First-principles data

CrNi₃Rh₂ (C2/m, monoclinic) by r2SCAN -> ⟨V_Bader⟩(Cr) 9.9 Å3, ⟨V_Bader⟩(Ni) 11.1 Å3, ⟨V_Bader⟩(Rh) 14.8 Å3
Y₂ScAl (P4mm, tetragonal) by r2SCAN -> ⟨V_Bader⟩(Y) 25.7 Å3, ⟨V_Bader⟩(Sc) 19.1 Å3, ⟨V_Bader⟩(Al) 32.5 Å3
Cs₄U₃S₁₀ (Cmcm, orthorhombic) by r2SCAN+rVV10 -> ⟨V_Bader⟩(Cs) 36.4 Å3, ⟨V_Bader⟩(U) 18.1 Å3, ⟨V_Bader⟩(S) 31.0 Å3
FeNpI₆ (P3̄1m, trigonal) by r2SCAN+U+rVV10 -> ⟨V_Bader⟩(Fe) 13.1 Å3, ⟨V_Bader⟩(Np) 21.1 Å3, ⟨V_Bader⟩(I) 46.9 Å3
Ba6AgP (P-31c) by r2SCAN -> ⟨V_Bader⟩(Ba) 52.3 Å3, ⟨V_Bader⟩(Ag) 63.8 Å3, ⟨V_Bader⟩(P) 45.8 Å3
UNiSi (Pnma, orthorhombic) by r2SCAN -> ⟨V_Bader⟩(U) 20.0 Å3, ⟨V_Bader⟩(Ni) 13.9 Å3, ⟨V_Bader⟩(Si) 16.7 Å3
SrLa₂Co (R3m, rhombohedral) by r2SCAN -> ⟨V_Bader⟩(La) 36.3 Å3, ⟨V_Bader⟩(Co) 26.6 Å3
Cs₃Y₂PaSe₆ (C2/m, monoclinic) by r2SCAN+rVV10 -> ⟨V_Bader⟩(Cs) 36.9 Å3, ⟨V_Bader⟩(Y) 15.8 Å3, ⟨V_Bader⟩(Pa) 22.4 Å3, ⟨V_Bader⟩(Se) 36.9 Å3